We ran r2SCAN+D3(BJ)-ATM+SOC on S substituting for N (site 2 of 3) in YWN3 in Pm (1 in 21) (remark: doubtful: it includes the strain energy of another functional's geometry) and found that its substitution energy is 0.26 eV. When Cu2HfSSe2 in P-1 is calculated with r²SCAN, the length of lattice vector a is 3.823 Å, the unit-cell edge length b is 6.795 Å and the c-axis lattice parameter is 9.589 Å.